DFT results

rVV10 run on Mg2BrI3 in Pm finished: bulk elastic modulus = 19 GPa
PBEsol run on RbKLiBi in P21/m finished: bulk elastic modulus = 13 GPa
r2SCAN run on Ta3AlB8 in P6/mmm finished: bulk elastic modulus = 265 GPa
PET-OMAD-S (machine-learned potential) run on Zr3In in Pm-3n finished: bulk elastic modulus = 94 GPa